Sr4BaO5 (strontium barium oxide) (I4/mmm) by DFT-r2SCAN (remark: doubtful) → electron effective mass 0.53 mₑ
Hg2SSe3Zn2 (R3m) by HISS+SOC → electron effective mass 0.10 mₑ
AlF4Ga3O4 (P-6m2) by DFT (LDA) → electron effective mass 0.34 mₑ
BaInAs (barium indium arsenide) (P3m1) by DFT (LDA) → electron effective mass 0.46 mₑ